{"formula": "hydrogenated amorphous silicon carbonitride (SiCN:H) with 21% H (modelled as Si46N32C26H28)", "case": "reaction Si-C + HF → Si-F + H-C of one molecule with one Si-C bond, at one 1.96 Å bond picked for a low transition state, with the attacked Si bonded to 1 N and 3 C, and the leaving C to 4 Si at angles of 85°, 110° and 132° to the bond", "xc": "r2SCAN on r2SCAN+rVV10 geometries", "remark": "not checked against measurements; the glass is a bond-switching model; this glass's gap and easiest reactions may be those of defects", "energy of the molecule beside the bond before it reacts (relative to the free gas and the empty glass) [eV]": -0.60}
{"formula": "dissociation step CH(a) → C(a) + H(a) on Mo(110) with a pre-existing adlayer of 10.7 O atoms per nm²", "case": "slab area 1.12 × 10⁻¹⁴ cm² per cell", "xc": "RPBE//rev-vdW-DF2", "remark": "the layer has a lower arrangement that the search missed; the layer rearranges into a higher form than its reference, and a lower one may exist", "activation barrier from the adsorbed reactant [eV]": 1.21, "energy of the transition state less that on the clean surface, both relative to the gas [eV]": 0.51}
{"formula": "bare (110) face of tungsten", "case": "NH3 adsorbed on a full inhibitor layer of (dimethylamino)trimethylsilane (bound by SiMe3(NMe2) → SiC5H14N* + ½ H2; 2.0 per nm²), 1.48 nm² supercell, gas pressure 10 Pa", "xc": "transition-state theory on rev-vdW-DF2//r2SCAN+rVV10", "remark": "r2SCAN+rVV10 missed its lab check on layers' densities and losses; includes a rearrangement of the surface", "log10 of the equilibrium fractional coverage by the intact molecule, ignoring reactions (250 °C)": -9.5}
{"formula": "AlN(0001) with 3/4 ML NH2 and 1/4 ML NH3 on the top-layer Al atoms", "case": "reaction N-H* + Mo(MeCp)(CO)2(NO) → N-Mo(CO)2(NO)* + MeCpH (Mo(MeCp)(CO)2(NO) = dicarbonyl(methylcyclopentadienyl)(nitrosyl)molybdenum), 1.00 nm² supercell, gas pressure 10 Pa", "xc": "transition-state theory on ωB97M-V//r2SCAN+rVV10", "remark": "r2SCAN+rVV10 missed its lab check on sticking probabilities; a higher saddle may lie on the way; the polar slab has an unscreened field; with estimated vibrations", "log10 of the net rate per site in s⁻¹, ignoring competing reactions (150 °C)": -31.7, "log10 of the net rate per site in s⁻¹, ignoring competing reactions (250 °C)": -25.9, "log10 of the net rate per site in s⁻¹, ignoring competing reactions (350 °C)": -21.9, "log10 of the net rate per site in s⁻¹, ignoring competing reactions (450 °C)": -19.0}